DFT results

* the gas-phase dissociative electron attachment e⁻ + ZrMeCl3 → ZrMeCl2 + Cl⁻: PBE0-D3(BJ)//ωB97X-D3(BJ) (remark: not checked against measurements) thermochemical threshold energy at 0 K 1.56 eV